compound	space group	method	enthalpy of formation [eV atom⁻¹]	lab value
scheelite calcium tungsten oxide	-	optB88-vdW	-3.02	formation enthalpy = -392.5 kcal/mol (298 K)
trigonal barium metatantalate	#162	SevenNet-l3i5 (machine-learned potential)	-3.02	-